First-principles data

Pt2S3 (platinum sesquisulfide) (R-3m)
functional: r2SCAN+rVV10
unscreened Drude plasma frequency ħω_p: 2.74 eV
unscreened plasma energy (minimum over polarisation directions): 0.64 eV
position of the lowest plasmon resonance: 5.29 eV
solar-weighted absorptance of an optically thick sample: 50 %
visible light transmittance of a 10 nm film: 22 %
energy width ΔE of the hyperbolic window: 0.13 eV

CoNiAl2 (P4/mmm)
functional: r2SCAN meta-GGA
unscreened Drude plasma frequency ħω_p: 6.25 eV
unscreened plasma energy (minimum over polarisation directions): 6.08 eV
position of the lowest plasmon resonance: 18.50 eV
solar-weighted absorptance of an optically thick sample: 44 %
visible light transmittance of a 10 nm film: 39 %
energy width ΔE of the hyperbolic window: 0.00 eV

La3Ge3Br2 (C2/m)
functional: r2SCAN+rVV10
unscreened Drude plasma frequency ħω_p: 1.84 eV
unscreened plasma energy (minimum over polarisation directions): 0.73 eV
position of the lowest plasmon resonance: 11.49 eV
solar-weighted absorptance of an optically thick sample: 62 %
visible light transmittance of a 10 nm film: 38 %
energy width ΔE of the hyperbolic window: 0.00 eV

TaNi6Al (P4/mmm)
functional: r2SCAN meta-GGA
unscreened Drude plasma frequency ħω_p: 2.29 eV
unscreened plasma energy (minimum over polarisation directions): 2.07 eV
position of the lowest plasmon resonance: 18.85 eV
plasmonic quality factor −ε1/ε2 at 633 nm: 0.28
solar-weighted absorptance of an optically thick sample: 37 %
visible light transmittance of a 10 nm film: 16 %

RuIr5B4 (C2/m)
functional: r2SCAN meta-GGA
unscreened Drude plasma frequency ħω_p: 6.87 eV
unscreened plasma energy (minimum over polarisation directions): 6.13 eV
plasmonic quality factor −ε1/ε2 at 633 nm: 0.21
solar-weighted absorptance of an optically thick sample: 37 %
visible light transmittance of a 10 nm film: 30 %
energy width ΔE of the hyperbolic window: 0.00 eV

Y3GeN2 (P63/mmc)
functional: r2SCAN meta-GGA
unscreened Drude plasma frequency ħω_p: 3.41 eV
unscreened plasma energy (minimum over polarisation directions): 1.32 eV
position of the lowest plasmon resonance: 13.22 eV
plasmonic quality factor −ε1/ε2 at 633 nm: 0.22
solar-weighted absorptance of an optically thick sample: 49 %
visible light transmittance of a 10 nm film: 44 %

Pd4Cu4Au (I4/mmm)
functional: r2SCAN meta-GGA
unscreened Drude plasma frequency ħω_p: 6.49 eV
unscreened plasma energy (minimum over polarisation directions): 6.27 eV
plasmonic quality factor −ε1/ε2 at 633 nm: 0.67
solar-weighted absorptance of an optically thick sample: 31 %
visible light transmittance of a 10 nm film: 29 %
energy width ΔE of the hyperbolic window: 0.00 eV

CaMg (Pm-3m)
functional: r2SCAN meta-GGA
unscreened Drude plasma frequency ħω_p: 5.99 eV
position of the lowest plasmon resonance: 9.74 eV
plasmonic quality factor −ε1/ε2 at 633 nm: 0.69
solar-weighted absorptance of an optically thick sample: 30 %
visible light transmittance of a 10 nm film: 42 %
mean interband ε″ (800–2500 nm): 7.1